compound & space group & system & functional & remark & result \\
\hline
orthorhombic VWN2 & #25 & - & PBEsol & - & longest V bond length in the first coordination shell 2.102 Å \\
PdPtSe2S2 & - & free-standing 2D crystal, +1.5% uniaxial strain along the shortest lattice vector & PBEsol & - & strain energy 1.788 meV per atom; uniaxial stress as force per unit width (positive for tension) 0.791 N/m \\
monoclinic CdSn5O6 & #8 & - & LAK & doubtful: it includes the strain energy of another functional's geometry & ΔEf -1.41 eV per atom \\
WSe2 & - & free-standing 2D crystal & PBEsol & - & ionisation energy 5.26 eV \\
tetragonal Hf2Ta3Nb2C7 & #107 & - & MACE-MPA-0 (machine-learned potential) & - & ΔEf -0.75 eV per atom \\
trigonal NbSi7C8 & #156 & - & LDA & - & density of states within about 0.4 eV of the Fermi energy 0.129 states/eV per atom \\
hexagonal ordered GaTe0.5Se0.5 & #187 & - & rSCAN & doubtful: it includes the strain energy of another functional's geometry & ΔEf -0.54 eV per atom \\
trigonal CdGe2SnO5 & #156 & - & LDA & doubtful: it relaxed to a cell whose proportions differ from the given one's by over 8% & mean atomic volume 13.5 Å3/atom \\
monoclinic ordered W0.75Mo0.25S0.5Se1.5 & #6 & - & PBE+D3(BJ) & - & unit-cell edge length a 5.621 Å; b-axis length 3.249 Å; length of lattice vector c 12.65 Å; D_calc 8.518 g cm⁻³; nearest-neighbor distance averaged over all atoms 2.468 Å; β (conventional cell) 90.01 degrees \\
orthorhombic Ag2CuSn & #25 & uniaxial [001] strain of +0.5% & TPSS & - & density of states within about 0.2 eV of the Fermi energy 0.271 states/eV per atom \\
rhombohedral Y3Sc4N7 & #166 & ordered, space group R-3m, 29% unlike pairs & TPSS & doubtful: so small a gap may close between the k-points & theoretical bandgap energy 0.02 eV \\
trigonal SbB2As3 & #164 & - & PBE+D3(BJ) & - & D_calc 5.828 g cm⁻³; nearest-neighbor distance averaged over all atoms 2.105 Å; unit-cell edge length a 3.354 Å; length of lattice vector c 21.53 Å; mean distance between the Sb site and its first-shell neighbors 2.286 Å \\
tetragonal HfGeO4 & #115 & - & PBE & without LO-TO splitting & highest phonon wavenumber at q = 0 (without LO–TO splitting) 708 cm-1 \\
wurtzite AlSb & - & under biaxial strain of -1.2% in the (0001) plane & MACE-MPA-0 (machine-learned potential) & - & strain energy 2.864 meV per atom; average in-plane stress (tensile positive) -1.295 GPa \\
shandite-type Pd3Pb2Se2 & - & - & AM05 & - & density of states within about 0.2 eV of the Fermi energy 0.431 states/eV per atom \\
rhombohedral K4PI & #166 & - & PET-OMAD-S (machine-learned potential) & doubtful: differences from other cells or methods may come from unequal k-meshes, smearings or other settings & polycrystalline shear modulus in the Voigt-Reuss-Hill approximation 7.32 GPa; Young's modulus (Voigt–Reuss–Hill average) 17.56 GPa; C11 22.10 GPa; C12 7.53 GPa; C13 3.72 GPa; C33 15.86 GPa \\